| formula | space group | system | functional | valence band maximum below the vacuum level [eV] |
|---|---|---|---|---|
| CdInAsS | Pca2_1 | (010) slab | r2SCAN | 5.47 |
| Mg3TeO6 | R-3 | (11-20) slab | r²SCAN+rVV10 | 5.77 |
| Ag2HgSiSe3S | Pmn21 | (010) surface | r2SCAN | 5.40 |
| Mg2ZnTe3 | Cc | (010) slab | r2SCAN | 5.96 |
| Cd2Sn2As3P | C2 | (001) slab | r2SCAN | 4.83 |
| monazite-type LaAsO4 | P21/c | (011) surface | r2SCAN | 7.40 |
| Mg2HgCdSe4 | I-42m | (102) slab | r2SCAN | 6.15 |
| BaAg2SiS4 | I222 | (010) slab | r2SCAN | 5.28 |
| Y2Ti2O7 | P21/c | (12-1) surface | r2SCAN | 6.37 |
| Al2S3 | R-3m | (0001) slab | r²SCAN+rVV10 | 7.19 |
| c-HfO2 | - | (111) slab | r2SCAN | 7.15 |
| InAsSe | Pnma | (001) slab | r²SCAN+rVV10 | 5.88 |
| InO | I4/mmm | (101) surface | r2SCAN | 5.29 |
| stannite CuZn2InSe4 | - | (102) slab | r²SCAN+rVV10 | 5.30 |
| Sc2SnTe4 | C2/m | (100) slab | r²SCAN+rVV10 | 4.46 |
| SrGe(BO3)2 | R-3 | (10-14) slab | r2SCAN | 6.59 |
| Hg2SeS | P-4m2 | (110) surface | r2SCAN | 5.61 |
| LuMoO4 | P-1 | (11-1) slab | r2SCAN | 5.42 |
| Ca9Ge3O2 | P-3m1 | (01-12) slab | r2SCAN | 2.07 |
| NiMnF6 | R-3 | (01-12) slab | r²SCAN+U | 9.58 |
| lapieite (CuNiSbS3) | - | (001) slab, no spin | r2SCAN | 5.16 |
| Rb2Zn3SiP4 | C222 | (010) slab | r²SCAN+rVV10 | 1.69 |
| NiGeTeO6 | P312 | (0001) slab | r²SCAN+U | 7.23 |
| KZnP | P6_3/mmc | (11-24) slab | r2SCAN | 3.64 |